Simulation summary

We ran r2SCAN shifted to the HSE06 gap on monoclinic Na(H2SeO3)(HSeO3) [Pc, monoclinic] and found that its refractive index at long wavelengths is 1.70, its electronic permittivity is 2.90, its refractive index at 589 nm is 1.73, its birefringence at long wavelengths is 0.139, its birefringence at 589 nm is 0.146 and its Abbe number is 38. We ran r2SCAN shifted to the HSE06 gap on monoclinic CuCd2F8 [C2/m, monoclinic] and found that its refractive index at long wavelengths is 2.56, its electronic permittivity is 6.54, its refractive index at 589 nm is 2.31, its birefringence at long wavelengths is 0.837, its birefringence at 589 nm is 0.364 and its onset of direct absorption at 1 per μm is 0.97 eV. We ran r2SCAN shifted to the HSE06 gap on monoclinic Cu2SiS3 and found that its refractive index at long wavelengths is 2.71, its electronic permittivity is 7.33, its refractive index at 589 nm is 3.04, its birefringence at long wavelengths is 0.100, its birefringence at 589 nm is 0.172 and its onset of direct absorption at 1 per μm is 1.86 eV. When monoclinic Na2Mn2SnS6 [C2/m, monoclinic] is calculated with r2SCAN shifted to the HSE06 gap, the refractive index at long wavelengths is 2.57, the electronic permittivity is 6.61, the refractive index at 589 nm is 2.70, the birefringence at long wavelengths is 0.569, the birefringence at 589 nm is 0.998 and the onset of direct absorption at 1 per μm is 1.87 eV. We ran r2SCAN+rVV10 shifted to the HSE06 gap on monoclinic K2Ge3Cl8 [C2/m, monoclinic] and found that its refractive index at long wavelengths is 1.94, its electronic permittivity is 3.75, its refractive index at 589 nm is 2.00, its birefringence at long wavelengths is 0.038, its birefringence at 589 nm is 0.045 and its Abbe number is 19. When orthorhombic LiSrAs [Pnma, orthorhombic] is calculated with r2SCAN shifted to the HSE06 gap, the refractive index at long wavelengths is 2.75, the electronic permittivity is 7.56, the refractive index at 589 nm is 3.23, the birefringence at long wavelengths is 0.048, the birefringence at 589 nm is 0.155 and the onset of direct absorption at 1 per μm is 2.19 eV. When orthorhombic Rb2PdSe2 [Immm, orthorhombic] is calculated with r2SCAN+rVV10 shifted to the HSE06 gap, the refractive index at long wavelengths is 2.38, the electronic permittivity is 5.64, the refractive index at 589 nm is 2.66, the birefringence at long wavelengths is 0.719, the birefringence at 589 nm is 1.103 and the onset of direct absorption at 1 per μm is 2.52 eV. We ran r2SCAN shifted to the HSE06 gap on SrNp2N4 [I41/amd] and found that its refractive index at long wavelengths is 2.56, its electronic permittivity is 6.54, its refractive index at 589 nm is 2.90, its birefringence at long wavelengths is 0.444, its birefringence at 589 nm is 0.466 and its onset of direct absorption at 1 per μm is 2.40 eV. When trigonal Cs3GdV2O8 [P-3m1, trigonal] is calculated with r2SCAN shifted to the HSE06 gap, the refractive index at long wavelengths is 1.86, the electronic permittivity is 3.45, the refractive index at 589 nm is 1.90, the birefringence at long wavelengths is 0.018, the birefringence at 589 nm is 0.018 and the Abbe number is 30. When monoclinic C8H13NO3S [P21, monoclinic] is calculated with r2SCAN+rVV10 shifted to the HSE06 gap, the refractive index at long wavelengths is 1.62, the electronic permittivity is 2.63, the refractive index at 589 nm is 1.63, the birefringence at long wavelengths is 0.018, the birefringence at 589 nm is 0.019 and the Abbe number is 73. We ran r2SCAN shifted to the HSE06 gap on orthorhombic Y2BiRuO8 [Cmmm, orthorhombic] and found that its refractive index at long wavelengths is 2.53, its electronic permittivity is 6.39, its refractive index at 589 nm is 2.84, its birefringence at long wavelengths is 0.697, its birefringence at 589 nm is 1.069 and its onset of direct absorption at 1 per μm is 1.69 eV. We ran r2SCAN shifted to the HSE06 gap on monoclinic PuZrF7 [P21, monoclinic] and found that its refractive index at long wavelengths is 1.50, its electronic permittivity is 2.24, its refractive index at 589 nm is 1.51, its birefringence at long wavelengths is 0.010, its birefringence at 589 nm is 0.011 and its Abbe number is 56. When monoclinic Rb3MnCl6 [P21/c, monoclinic] is calculated with r2SCAN+U+rVV10 shifted to the HSE06 gap, the refractive index at long wavelengths is 1.70, the electronic permittivity is 2.89, the refractive index at 589 nm is 1.75, the birefringence at long wavelengths is 0.081, the birefringence at 589 nm is 0.110 and the onset of direct absorption at 1 per μm is 1.86 eV. When C6H10N4O4 [P-1] is calculated with r2SCAN+rVV10 shifted to the HSE06 gap, the refractive index at long wavelengths is 1.73, the electronic permittivity is 2.99, the refractive index at 589 nm is 1.78, the birefringence at long wavelengths is 0.461, the birefringence at 589 nm is 0.532 and the Abbe number is 20. We ran r2SCAN+rVV10 shifted to the HSE06 gap on Rb3PdO2 [Pnnm] and found that its refractive index at long wavelengths is 1.93, its electronic permittivity is 3.74, its refractive index at 589 nm is 1.82, its birefringence at long wavelengths is 0.091, its birefringence at 589 nm is 0.314 and its onset of direct absorption at 1 per μm is 1.89 eV. We ran r2SCAN+rVV10 shifted to the HSE06 gap on monoclinic C7H9CuIN [C2/c, monoclinic] and found that its refractive index at long wavelengths is 1.86, its electronic permittivity is 3.46, its refractive index at 589 nm is 1.92, its birefringence at long wavelengths is 0.213, its birefringence at 589 nm is 0.241 and its onset of direct absorption at 1 per μm is 3.14 eV. When triclinic SrCa2CuF8 [P-1, triclinic] is calculated with r2SCAN shifted to the HSE06 gap, the refractive index at long wavelengths is 1.45, the electronic permittivity is 2.10, the refractive index at 589 nm is 1.46, the birefringence at long wavelengths is 0.037, the birefringence at 589 nm is 0.039 and the Abbe number is 100. We ran r2SCAN shifted to the HSE06 gap on monoclinic Cs2BaNb2O7 [C2/m, monoclinic] and found that its refractive index at long wavelengths is 2.05, its electronic permittivity is 4.20, its refractive index at 589 nm is 2.11, its birefringence at long wavelengths is 0.094, its birefringence at 589 nm is 0.102 and its Abbe number is 26. We ran r2SCAN+rVV10 shifted to the HSE06 gap on orthorhombic CaSn3Te4 [Cmmm, orthorhombic] and found that its refractive index at long wavelengths is 4.92, its electronic permittivity is 24.2, its refractive index at 589 nm is 4.61, its birefringence at long wavelengths is 0.253, its birefringence at 589 nm is 0.687 and its onset of direct absorption at 1 per μm is 0.57 eV. When monoclinic Bi2P4O13 [C2/c, monoclinic] is calculated with r2SCAN shifted to the HSE06 gap, the refractive index at long wavelengths is 1.74, the electronic permittivity is 3.04, the refractive index at 589 nm is 1.77, the birefringence at long wavelengths is 0.043, the birefringence at 589 nm is 0.046 and the Abbe number is 47. We ran r2SCAN+rVV10 shifted to the HSE06 gap on tetragonal Cs5AgBr4 [I4/mmm, tetragonal] and found that its refractive index at long wavelengths is 1.80, its electronic permittivity is 3.26, its refractive index at 589 nm is 1.95, its birefringence at long wavelengths is 0.055, its birefringence at 589 nm is 0.107 and its onset of direct absorption at 1 per μm is 1.93 eV. When tetragonal Rb2HgI2F2 [I4/mmm, tetragonal] is calculated with r2SCAN+rVV10 shifted to the HSE06 gap, the refractive index at long wavelengths is 1.88, the electronic permittivity is 3.54, the refractive index at 589 nm is 1.95, the birefringence at long wavelengths is 0.274, the birefringence at 589 nm is 0.333 and the Abbe number is 17. We ran r2SCAN+rVV10 shifted to the HSE06 gap on trigonal LiInAl2Cl8 [P-3m1, trigonal] and found that its refractive index at long wavelengths is 1.68, its electronic permittivity is 2.83, its refractive index at 589 nm is 1.71, its birefringence at long wavelengths is 0.022, its birefringence at 589 nm is 0.022 and its Abbe number is 32. When rhombohedral NaHg2IO6 [R-3, rhombohedral] is calculated with r2SCAN shifted to the HSE06 gap, the refractive index at long wavelengths is 2.08, the electronic permittivity is 4.33, the refractive index at 589 nm is 2.17, the birefringence at long wavelengths is 0.123, the birefringence at 589 nm is 0.150 and the onset of direct absorption at 1 per μm is 3.08 eV.